compound & system & method & remark & C_Q (e²qQ/h) of ¹⁷O [MHz] \\
\hline
a-InGaZnO₄ (cooling rate 3 K/ps) & O atom (bonded to 1 In and 2 Zn; 2.58 Å from the defect) at interstitial H (charge -1; as H on metal; nearest metals Ga at 1.6 Å, Zn at 2.0 Å, Zn at 2.4 Å, Ga at 3.1 Å and Zn at 3.1 Å) & LAK on r2SCAN geometries & such values missed their lab check; a learned potential made the glass; usually not the lowest form at this charge & 2.59 \\